First-principles data

The etch step (*O)2Si(CH3)2 + HCl(g) → (*O)SiCl(CH3)2 + *OH (HCl breaking the Si-O back bond) on amorphous SiO2 with 4.1 Si-CH3 per nm² (at the Si that starts bonded to O at 1.64, O at 1.65, C at 1.84 and C at 1.85 Å, whose 1.65 Å bond breaks, 1.45 nm² cell) was studied in HSE06-D3(BJ)//r2SCAN+rVV10 with a ωB97M-V cluster correction (remark: not checked against measurements; one patch of a glass that a learned potential made; one site of one small amorphous model), where its reactant adsorption energy (negative if bound) equals -0.30 eV.
The reaction SiH4(g) → SiH3* + H* (dissociative adsorption; SiH3 goes to the Ge atom and H to the Si atom) at the two atoms of one dimer (bare Si and bare Ge) on unpassivated, adsorbate-free Si(001) surface, 2×1 (lateral cell area of 2.36 nm²) was studied in RPBE//r2SCAN+rVV10 (remark: not checked against measurements), where its adsorption energy before reaction (negative if bound) equals 0.13 eV and its product energy referenced to the separated reactants equals -1.31 eV.